Calculated properties

Compound	Symmetry	System	Theory	Remark	Result
amorphous In-Zn-O with In:Zn = 5:1	-	In atom (bonded to 6 O at 2.07 to 2.51 Å), quenched structure 6, no defects	LAK on r2SCAN geometries	such values missed their lab check, which had only other elements; a learned potential made the glass	quadrupole coupling C_Q of ¹¹⁵In -231 MHz
Mo2C	Pbcn	Zn diffusion by exchange with a vacancy, Mo-site substitution plus Mo vacancy, a < c < b cell convention, element-rich limits at the elemental phases or spontaneous vacancy onset, ignoring other compounds	DFT-r2SCAN	this method missed its lab check; diffusion in real samples may be far faster	activation energy of diffusion with equilibrium vacancies (Mo-rich) 5.03 eV; activation energy of diffusion with equilibrium vacancies (C-rich) 4.77 eV
amorphous 1:4:1 indium-gallium-zinc oxide	-	Zn atom (with a share of the trapped electrons; neighbours O at 1.89, 1.95 and 2.09 Å; nearest metal In at 2.61 Å; 3.49 Å from the defect) at interstitial H (charge -1; as a hydroxyl; nearest metals Ga at 2.3 Å, Ga at 2.5 Å, Ga at 2.5 Å, Ga at 2.9 Å and In at 3.3 Å)	LAK ΔSCF on r2SCAN geometries	not checked against measurements; a learned potential made the glass; metals trap two of the electrons, and in HSE06 such forms are almost never as stable as charge +1; includes a lasting rearrangement of the glass; without the cell's charged background, about 0.2 eV higher per unit of positive charge	core-level Zn 2p binding-energy shift (relative to its element's mean in the defect-free film) -0.48 eV
amorphous In-Zn-O with In:Zn = 1:2	-	O atom (bonded to 2 In and 2 Zn; 2.72 Å from the defect) at an O vacancy holding one H (charge +1; as H on metal; the missing O was bonded to 1 In and 3 Zn; nearest metals Zn at 1.7 Å, Zn at 2.0 Å, Zn at 2.3 Å, In at 2.8 Å and In at 3.1 Å)	LAK on r2SCAN geometries	such values missed their lab check; a learned potential made the glass; includes a lasting rearrangement of the glass	quadrupole coupling C_Q of ¹⁷O 2.47 MHz
W	Im-3m	W vacancy at the ⟨100⟩ edge dislocation, ⟨100⟩(011) slip system, dislocation line along ⟨011⟩, one defect every 8.9 Å along the dislocation	RPBE on PBEsol geometries	the same calculation in r2SCAN missed its lab check	binding energy to the dislocation (positive if they attract) 2.63 eV
single Mg adatom at a close-packed step on the Ta(110) surface	-	-	transition-state theory on PBEsol	the same calculation in r2SCAN+rVV10 missed its lab check on barriers	rate per path of hopping along the step's foot (25 °C) 8.3e+09 s⁻¹; rate per path of hopping along the step's foot (100 °C) 2.6e+10 s⁻¹; rate per path of hopping along the step's foot (250 °C) 9.6e+10 s⁻¹
amorphous Ga-Zn-O with Ga:Zn = 2:1	-	H atom (of a hydroxyl; nearest O at 0.974 and 1.95 Å; its O has Zn at 1.91 Å (which has 4 O), Ga at 2.03 Å (5 O)) at interstitial H (charge +1; as a hydroxyl; nearest metals Zn at 2.4 Å, Zn at 2.5 Å, Ga at 2.6 Å, Zn at 2.7 Å and Ga at 3.0 Å)	HSE06 on r2SCAN geometries	such values missed their lab check, which had only other elements; a learned potential made the glass; includes a lasting rearrangement of the glass	quadrupole coupling C_Q of ²H 0.264 MHz; field-gradient asymmetry η 0.06
single Nb atom on unsupported 1H-phase MoSe2 monolayer with a pore left by removing one Mo and its full shell of six Se	-	-	r2SCAN+rVV10	this method missed its lab check; includes a lasting relaxation of the sheet; the empty opening is metastable	binding energy (at its deepest site, against the free atom, positive if bound) 8.36 eV; energy relative to the free atom (at the transition state for passing through) -7.58 eV; energy relative to bulk Nb (at its deepest site) -1.60 eV; energy relative to bulk Nb (at the transition state for passing through) -0.82 eV; energy relative to an adatom on the pristine sheet (at its deepest site) -6.17 eV; energy relative to an adatom on the pristine sheet (at the transition state for passing through) -5.38 eV
clean (100) surface of TiN	-	reaction SiHCl3 → SiHCl2* + Cl* (dissociative adsorption), A = 1.16 nm² per surface cell	transition-state theory on RPBE//r2SCAN+rVV10	r2SCAN+rVV10 missed its lab check on barriers	log10 of the rate constant of crossing the barrier in s⁻¹ (from the adsorbed state, 100 °C) 10.6; log10 of the rate constant of crossing the barrier in s⁻¹ (from the adsorbed state, 200 °C) 11.2; log10 of the rate constant of crossing the barrier in s⁻¹ (from the adsorbed state, 300 °C) 11.6
amorphous In-Ga-O with In:Ga = 1:1	-	Ga atom (bonded to 5 O at 1.81 to 2.11 Å), quenched structure 7, no defects	r2SCAN with semicore states	such values missed their lab check; a learned potential made the glass	quadrupole coupling C_Q of ⁷¹Ga -34.1 MHz
wurtzite GaN	P63mc	Rh substituting for Ga, charge -1, spin 3/2, about C3v symmetry, nucleus: Ga with 4 N at 1.90 to 1.96 Å, 3.2 Å from the atom with the most spin, mean of 3 alike	DFT-HSE06	-	quadrupole coupling eQVzz/h of ⁶⁹Ga -11.2 MHz; field-gradient asymmetry η 0.15; net spin on the atom (in its Voronoi cell) 0.006 electrons; net d spin on the atom (in its PAW sphere) 0.004 electrons
C on Si's site near the interface of SiO2 on the polar faces of 4H-SiC	-	5.2 Å into the amorphous SiO2 from interface 2, the C face, (000-1), of 4H-SiC against SiO2, at a site bonded to 4 O	HISS	one site in one model; one charge is only metastable; the same calculation in HSE06 missed its lab check	transition level above valence band of 4H-SiC (0/-1) 5.89 eV
amorphous 1:1:2 indium-gallium-zinc oxide	-	Zn atom (bonded to 4 O; 2.52 Å from the defect) at an O vacancy holding one H (charge -1; as H on metal; the missing O was bonded to 2 Ga and 1 Zn; nearest metals Ga at 1.5 Å, Ga at 1.7 Å, Zn at 2.1 Å, Zn at 3.2 Å and Zn at 3.4 Å)	LAK on r2SCAN geometries	such values missed their lab check; a learned potential made the glass; metals trap two of the electrons, and in HSE06 such forms are almost never as stable as charge +1; the sign means little, as η is near 1	quadrupole coupling C_Q of ⁶⁷Zn 15.5 MHz
amorphous 2:1:2 indium-gallium-zinc oxide	-	hydroxyl's O at interstitial H (charge +1)	LAK ΔSCF on r2SCAN geometries	a learned potential made the glass; some sites aren't minima in HSE06; some sites include a lasting rearrangement of the glass	scatter (1σ) of the core-level O 1s binding-energy shift (over 28 sites) 0.39 eV
MoOCl4* + SiI3* → MoOCl3* + SiClI3* over the Si-terminated (10-11) surface of the hexagonal polymorph of MoSi2	-	-	r2SCAN+rVV10//rev-vdW-DF2	this method puts whole depositions too far uphill; the surface itself rearranges; an adsorbate has partly split	reaction energy (each species adsorbed separately) 0.92 eV
otherwise H-terminated Si(110)	-	band of the bend of SiH bonded to Ge and two Si (2 modes per cell) at the reacting site after the step B2H6(g) → BH3* + BH3(g) (at two bonded surface atoms (bare Ge and bare Ge)), in-plane cell area of 1.3 nm²	r2SCAN+rVV10	the product may have lower forms	harmonic wavenumber of the band's lowest mode 618 cm-1; harmonic wavenumber of the band's highest mode 646 cm-1
Pca2₁ HfO2 with 6.25% La on cation sites and compensating vacancies on 1.56% of O sites, dopants filling adjacent cation planes perpendicular to the b axis in turn	-	homogeneous switching, Pca2_1 → Pbcm → Pca2_1 with O crossing the cation planes, stress-free Hf30La2O63 cell	DFT-r2SCAN	the same calculation in r2SCAN+rVV10 missed its lab check; real films switch at far lower fields	intrinsic coercive field from the path's steepest slope (forward) 19.2 MV/cm; intrinsic coercive field from the path's steepest slope (backward) 18.8 MV/cm
Al2O3 (amorphous, surface OH: 7.2 nm⁻²)	-	band of the O-H stretch of OH bonded to Al (the higher in wavenumber of 2 such; one mode per cell) at the reacting site before the step O-H* + HfCl4 → O-HfCl3* + HCl, in-plane cell area of 1.1 nm²	DFT-PBEsol	not checked against measurements; one small patch, and a learned potential made the glass; other bonds also changed, which the equation doesn't show; rough, from few k-points	infrared intensity (per cell, summed over both in-plane directions) 32 km/mol
amorphous Ga-Zn-O with Ga:Zn = 5:1	-	Ga atom (bonded to 4 O; to 5 O without the defect; 3.45 Å from the defect) at interstitial H (charge +1; as a hydroxyl; nearest metals Ga at 2.3 Å, Zn at 2.4 Å, Zn at 2.8 Å, Ga at 3.0 Å and Ga at 3.3 Å)	DFT-r2SCAN	not checked against measurements; a learned potential made the glass; without the cell's charged background, about 0.2 eV higher per unit of positive charge; with the core hole its sign may differ	initial-state Ga 1s binding-energy shift (relative to its element's mean in the defect-free film) -0.14 eV; initial-state Ga 1s binding-energy shift (relative to the same atom without the defect) 0.28 eV
monoclinic Ga2O3 (β phase, C2/m) with a substitutional Ti density of 6.3×10²⁰/cm³ (1.67% of the Ga lattice sites)	-	r2SCAN cell dimensions of the dopant-free crystal, periodic neutral dopants on 6-coordinate sites with O ligands, spin-orbit effects excluded	LAK on r2SCAN geometries	not checked against measurements; dopant states pin the Fermi level, so the carrier count is an estimate	mean energy of the second-lowest minority-spin Ti d level in the conduction band (above the valence band edge) 6.02 eV; bottom of the second-lowest minority-spin Ti d level in the conduction band (above the valence band edge) 5.94 eV; top of the second-lowest minority-spin Ti d level in the conduction band (above the valence band edge) 6.10 eV; filling of the second-lowest minority-spin Ti d level in the conduction band 0.0 %; share on Ti of the second-lowest minority-spin Ti d level in the conduction band 62 %
MgO	Fm-3m	Os substituting for Mg, charge +1, spin 1/2, about D4h symmetry, nucleus: O with 1 Os at 2.07 Å and 5 Mg at 2.13 to 2.16 Å, 2.07 Å from the atom with the most spin, mean of 4 alike	r2SCAN on HSE06 geometries	-	quadrupole coupling eQVzz/h of ¹⁷O -3.84 MHz; net spin on the atom (in its Voronoi cell) 0.058 electrons
β-Si3N4	P63/m	Pb on Si's site, neutral, 1e20 defects/cm³	PBEsol (partly with r2SCAN force constants) + T-matrix and Boltzmann transport	the same calculation in r2SCAN missed its lab check; this method makes the pure crystal's conductivity far too high	mean phonon-defect scattering rate (2 THz) 69 ns⁻¹; mean phonon-defect scattering rate (3 THz) 600 ns⁻¹; mean phonon-defect scattering rate (4 THz) 190 ns⁻¹; mean phonon-defect scattering rate (6 THz) 150 ns⁻¹; mean phonon-defect scattering rate (8 THz) 160 ns⁻¹; mean phonon-defect scattering rate (12 THz) 130 ns⁻¹
wurtzite AlN	P63mc	missing N atom next to Si substituting for Al, charge -3, spin 1/2, about Cs symmetry, nucleus: Al with 3 N at 1.91 to 1.93 Å and 1 Si at 2.33 Å, 2.33 Å from the atom with the most spin, mean of 2 alike	DD-PBE0 on HSE06 geometries	the isotropic part lacks core polarization	isotropic ²⁷Al hyperfine coupling a 90.1 MHz; axial ²⁷Al hyperfine coupling b (A∥ = a + 2b) 8.85 MHz
free-standing (111) slab of monoclinic (P21/c) HfO2 with 6 cation layers	-	bare, La_Hf and H_i co-doping, 1 and 1 per 49 Å² cell, dopants in the subsurface cation layer	PBEsol on r2SCAN+rVV10 geometries	not checked against measurements	solution energy (taking up hexagonal La2O3 and H2O and giving off monoclinic HfO2) -0.060 eV per La; change on doping in the vacuum-level step (face near the dopants minus far face) -0.27 eV
amorphous 5:1:6 indium-gallium-zinc oxide	-	O atom (bonded to 4 Zn; 2.63 Å from the defect) at interstitial H (charge -1; as H on metal; nearest metals Zn at 1.7 Å, Zn at 1.9 Å, In at 2.3 Å, Zn at 2.5 Å and Zn at 3.1 Å)	DFT-r2SCAN	not checked against measurements; a learned potential made the glass; usually not the lowest form at this charge; includes a lasting rearrangement of the glass; without the cell's charged background, about 0.2 eV higher per unit of positive charge; with the core hole its sign may differ	initial-state O 1s binding-energy shift (relative to its element's mean in the defect-free film) -0.29 eV; initial-state O 1s binding-energy shift (relative to the same atom without the defect) -0.16 eV
amorphous In-Zn-O with In:Zn = 1:3	-	Zn atom (bonded to 3 O; to 4 O without the defect; 3.16 Å from the defect) at an O vacancy holding two H (charge 0; as two H on metals; the missing O was bonded to 4 Zn; nearest metals Zn at 1.7 Å, Zn at 2.0 Å, Zn at 2.5 Å, Zn at 3.1 Å and Zn at 3.4 Å)	LAK on r2SCAN geometries	such values missed their lab check; a learned potential made the glass; includes a lasting rearrangement of the glass	quadrupole coupling C_Q of ⁶⁷Zn 53.8 MHz
thermal ALD of TaSi2 on Si-terminated TaSi2(10-12) from TaH3Cp2, then Si2H6	-	doses: 10 Pa for 2 s then 100 Pa for 10 s, with 5 s purges	a mean-field microkinetic model on rev-vdW-DF2 (worse than guessing on published processes)	this model missed its lab check; the model has no sink for the precursor's carbon, so any that stays limits growth; saturation is unsure, as dense layers rebuild the surface; no growth of TaSi2, with solid SiC favoured; that may be false, as this functional puts deposition too far uphill	net Si growth per cycle (400 °C) 0.00 atoms/nm²; net Ta growth per cycle (400 °C) 0.00 atoms/nm²
C on O's site with added H near the interface of amorphous HfO2 on amorphous InGa3Zn2O8	-	6.8 Å into the amorphous InGa3Zn2O8 from interface 2	HISS	one site in one model; includes a wider rearrangement of the stack; an unsure charge correction; its depth differs with its charge; not checked against measurements	binding energy (positive if bound) relative to a free H atom (charge +4 before and after) 2.20 eV
Ga2O3 in the amorphous state	-	Ga atom (bonded to 5 O; 2.94 Å from the defect) at an O vacancy with one H 2.3 Å away (charge -1; as H on metal; the missing O was bonded to 3 Ga; the metals nearest to the vacant site are Ga at 1.0 Å, Ga at 1.7 Å, Ga at 3.0 Å, Ga at 3.5 Å and Ga at 3.6 Å)	LAK on r2SCAN geometries	such values missed their lab check; a learned potential made the glass; metals trap two of the electrons; includes a lasting rearrangement of the glass	quadrupole coupling C_Q of ⁷¹Ga -8.3 MHz
a-SiC:H with 42 at.% H (modeled as Si40C44H60)	-	reaction Si-Si + CH3OH → Si-OCH3 + H-Si of one molecule with one Si-Si bond, scission of a representative 2.47 Å Si–Si bond, attacked end attached to 3 C and 1 Si, leaving end to 3 C and 1 Si at 94°, 119° and 126° relative to the scissile bond	r2SCAN+rVV10	the glass is a bond-switching model	zero-point correction to the energy of the molecule beside the bond before it reacts (relative to the free gas and the empty glass) 0.13 eV; zero-point correction to the transition-state energy (relative to the free gas and the empty glass) -0.02 eV; zero-point correction to the reaction energy (from the free gas and the empty glass) 0.09 eV
amorphous Ga-Zn-O with Ga:Zn = 1:1	-	O atom (neighbours Ga at 1.91 Å (which has 5 O), Zn at 1.98 Å (4 O), Zn at 2.00 Å (5 O), Zn at 2.02 Å (4 O)), melt-quench model no. 8, without defects, 1 eV smearing, energy calibration from the experimental ZnO peak position	LAK with a full core hole on r2SCAN geometries	not checked against measurements; a learned potential made the glass	peak cross-section of the O K-edge absorption (1st of 4 peaks) 0.95 Mb; peak cross-section of the O K-edge absorption (2nd of 4 peaks) 0.91 Mb; peak cross-section of the O K-edge absorption (3rd of 4 peaks) 0.59 Mb; peak cross-section of the O K-edge absorption (4th of 4 peaks) 0.43 Mb
initially bare (110) surface of rutile SnO2 after exchanging 1.6 oxygen atoms per square nanometer for 2 bromine atoms apiece	-	surface area of 1.29 nm² per cell	r2SCAN+rVV10	sensitive to the slab's thickness	mean Bader charge (added Br bonded to 1 Sn) -0.50 e; mean Br-Sn bond length (added Br bonded to 1 Sn) 2.500 Å